## HfMnAu6 (space group C2/m, no. 12), uniaxial strain ε = +1.2% along [010]
HSE06 results
electronic density of states near the Fermi level (within about 0.2 eV): 0.271 states/eV per atom
spin polarisation near the Fermi level: 2.60 %
maximum spin magnetic moment on a single atom: 4.616 Bohr magnetons
strain-induced change in total energy: 0.543 meV per atom
uniaxial stress (+ tensile, − compressive): 0.782 GPa